DFT results

formula; case; functional; remark; result
t-phase Hf0.5Zr0.5O2 (P42/nmc) with 6.25% Ga (cation-site basis) and 1.56% compensating O vacancies (O-site basis); on a (111) polar-phase template at 0% epitaxial strain, in its own energetically favored orientation, one Hf15Zr15Ga2O63 quasirandom configuration; r2SCAN+rVV10; the tetragonal cell is distorted, and is tetragonal only on average; "mean Bader charge of Ga 1.99 e; mean Bader charge of Hf 2.73 e; mean Bader charge of Zr 2.70 e; mean Bader charge of O -1.35 e"
Mg-Zr co-doped wurtzite GaN with 8.33% Mg and 8.33% Zr on the cation sites; (0001) film, in-plane biaxial strain 0%, a single quasi-random Ga40Mg4Zr4N48 configuration; r2SCAN+rVV10; -; "mean Bader charge of Ga 1.65 e; mean Bader charge of Mg 1.70 e; mean Bader charge of Zr 2.30 e; mean Bader charge of N -1.71 e"
Gd-substituted GaN in the zinc blende structure, with a Gd cation site fraction of 4.17%; unstressed, disorder represented by a single Ga46Gd2N48 quasirandom cell; r2SCAN+rVV10; -; "mean Bader charge of Ga 1.65 e; mean Bader charge of Gd 1.89 e; mean Bader charge of N -1.66 e"
t-phase ZrO2 (P42/nmc) with 6.25% Ga (cation-site basis) and 1.56% compensating O vacancies (O-site basis); on a (111) polar-phase template at +3% epitaxial strain, in its own energetically favored orientation, one Zr30Ga2O63 quasirandom configuration; r2SCAN+rVV10; the tetragonal cell is distorted, and is tetragonal only on average; "mean Bader charge of Ga 1.98 e; mean Bader charge of Zr 2.69 e; mean Bader charge of O -1.34 e"
zincblende GaN with 8.33% of the cations replaced by Zn and 8.33% of the anions by O; unstressed, disorder represented by a single Ga44Zn4N44O4 quasirandom cell; r2SCAN+rVV10; -; "mean Bader charge of Ga 1.67 e; mean Bader charge of Zn 1.15 e; mean Bader charge of O -1.33 e; mean Bader charge of N -1.65 e"
Zn-Ta co-doped wurtzite GaN with 33.3% Zn and 16.7% Ta on the cation sites; unstressed, disorder represented by a single Ga24Zn16Ta8N48 quasirandom cell; r2SCAN+rVV10; -; "mean Bader charge of Ga 1.66 e; mean Bader charge of Ta 2.49 e; mean Bader charge of Zn 1.12 e; mean Bader charge of N -1.62 e"
GaN with dual cation substitution by Ca (4.17%) and Ti (4.17%) in the layered-hexagonal (h-BN-type) phase, layers held planar; unstressed, disorder represented by a single Ga44Ca2Ti2N48 quasirandom cell; r2SCAN+rVV10; -; "mean Bader charge of Ga 1.70 e; mean Bader charge of Ca 1.42 e; mean Bader charge of Ti 2.07 e; mean Bader charge of N -1.70 e"
Be-Si co-doped wurtzite GaN with 12.5% Be and 12.5% Si on the cation sites; unstressed, disorder represented by a single Ga36Be6Si6N48 quasirandom cell; r2SCAN+rVV10; -; "mean Bader charge of Ga 1.66 e; mean Bader charge of Si 3.15 e; mean Bader charge of Be 1.73 e; mean Bader charge of N -1.86 e"
Mg-Hf co-doped wurtzite GaN with 8.33% Mg and 8.33% Hf on the cation sites; (0001) film, in-plane biaxial strain 0%, a single quasi-random Ga40Mg4Hf4N48 configuration; r2SCAN+rVV10; -; "mean Bader charge of Ga 1.66 e; mean Bader charge of Mg 1.70 e; mean Bader charge of Hf 2.33 e; mean Bader charge of N -1.72 e"
GaN with dual cation substitution by Mg (4.17%) and Hf (4.17%) in the layered-hexagonal (h-BN-type) phase, layers held planar; unstressed, disorder represented by a single Ga44Mg2Hf2N48 quasirandom cell; r2SCAN+rVV10; -; "mean Bader charge of Ga 1.70 e; mean Bader charge of Mg 1.71 e; mean Bader charge of Hf 2.38 e; mean Bader charge of N -1.73 e"
wurtzite GaN alloyed with In at 8.33% of the cation sites; unstressed, disorder represented by a single Ga44In4N48 quasirandom cell; r2SCAN+rVV10; -; "mean Bader charge of Ga 1.67 e; mean Bader charge of In 1.58 e; mean Bader charge of N -1.66 e"
layered hexagonal (held flat) GaN with Sc on 16.7% of the cation sites; clamped to the wurtzite phase's (0001) plane at +3% biaxial strain, one quasi-random Ga40Sc8N48 cell; r2SCAN+rVV10; -; "mean Bader charge of Ga 1.69 e; mean Bader charge of Sc 1.90 e; mean Bader charge of N -1.73 e"
polar o-HfO2 co-doped on the cation sublattice with Ga (12.5%) and Nb (12.5%); unstressed, disorder represented by a single Hf24Ga4Nb4O64 quasirandom cell; r2SCAN+rVV10; -; "mean Bader charge of Ga 2.02 e; mean Bader charge of Hf 2.73 e; mean Bader charge of Nb 2.88 e; mean Bader charge of O -1.33 e"
layered hexagonal (held flat) GaN with Ca on 16.7% of the cation sites and Zr on 16.7% of the cation sites; stress-free, one quasi-random Ga32Ca8Zr8N48 cell; r2SCAN+rVV10; -; "mean Bader charge of Ga 1.64 e; mean Bader charge of Ca 1.43 e; mean Bader charge of Zr 2.31 e; mean Bader charge of N -1.72 e"
Ca-Si co-doped wurtzite GaN with 4.17% Ca and 4.17% Si on the cation sites; unstressed, disorder represented by a single Ga44Ca2Si2N48 quasirandom cell; r2SCAN+rVV10; -; "mean Bader charge of Ga 1.66 e; mean Bader charge of Ca 1.44 e; mean Bader charge of Si 3.14 e; mean Bader charge of N -1.72 e"
wurtzite GaN alloyed with Gd at 50% of the cation sites; unstressed, disorder represented by a single Ga24Gd24N48 quasirandom cell; r2SCAN+rVV10; -; "mean Bader charge of Ga 1.59 e; mean Bader charge of Gd 1.88 e; mean Bader charge of N -1.73 e"
wurtzite GaN alloyed with Gd at 33.3% of the cation sites; (0001) film, in-plane biaxial strain 0%, a single quasi-random Ga32Gd16N48 configuration; r2SCAN+rVV10; -; "mean Bader charge of Ga 1.61 e; mean Bader charge of Gd 1.88 e; mean Bader charge of N -1.70 e"
layered hexagonal (held flat) GaN with Zn on 4.17% of the cation sites and Ta on 2.08% of the cation sites; stress-free, one quasi-random Ga45Zn2TaN48 cell; r2SCAN+rVV10; -; "mean Bader charge of Ga 1.70 e; mean Bader charge of Zn 1.14 e; mean Bader charge of Ta 2.56 e; mean Bader charge of N -1.70 e"
rs-GaN with 20.8 cation% Sc; unstressed, disorder represented by a single Ga38Sc10N48 quasirandom cell; r2SCAN+rVV10; -; "mean Bader charge of Ga 1.72 e; mean Bader charge of Sc 1.93 e; mean Bader charge of N -1.77 e"
GaN with dual cation substitution by Mg (4.17%) and Ti (4.17%) in the layered-hexagonal (h-BN-type) phase, layers held planar; unstressed, disorder represented by a single Ga44Mg2Ti2N48 quasirandom cell; r2SCAN+rVV10; -; "mean Bader charge of Ga 1.71 e; mean Bader charge of Mg 1.71 e; mean Bader charge of Ti 2.07 e; mean Bader charge of N -1.72 e"
Sc-substituted GaN in the layered hexagonal phase, kept flat, with Sc at 8.33% cation-site occupancy; Ga44Sc4N48 SQS supercell, one configuration, coherent with wurtzite (0001) at +1% biaxial strain; r2SCAN+rVV10; -; "mean Bader charge of Ga 1.70 e; mean Bader charge of Sc 1.90 e; mean Bader charge of N -1.72 e"
Zn-Si co-doped wurtzite GaN with 8.33% Zn and 8.33% Si on the cation sites; (0001) film, in-plane biaxial strain +2%, a single quasi-random Ga40Zn4Si4N48 configuration; r2SCAN+rVV10; -; "mean Bader charge of Ga 1.66 e; mean Bader charge of Zn 1.12 e; mean Bader charge of Si 3.12 e; mean Bader charge of N -1.74 e"
polar orthorhombic (Pca21) Hf0.5Zr0.5O2 with Ga on 3.12% of the cation sites and F on 1.56% of the anion sites; unstressed, disorder represented by a single Zr16Hf15GaO63F quasirandom cell; r2SCAN+rVV10; -; "mean Bader charge of Ga 2.01 e; mean Bader charge of Hf 2.73 e; mean Bader charge of Zr 2.69 e; mean Bader charge of O -1.35 e; mean Bader charge of F -0.81 e"
wurtzite Al0.83Sc0.17N alloyed with Ga at 50% of the cation sites; unstressed, disorder represented by a single Ga24Al16Sc8N48 quasirandom cell; r2SCAN+rVV10; -; "mean Bader charge of Ga 1.65 e; mean Bader charge of Al 2.50 e; mean Bader charge of Sc 1.89 e; mean Bader charge of N -1.97 e"